Simulation summary

crystal, space group, theory, result
CuLa2SiAs, P6_3/mmc, r2SCAN meta-GGA, volume per atom 24.7 A^3/atom
(NO)(BF4), Pnma, HSE06 hybrid DFT, computed E_gap 4.96 eV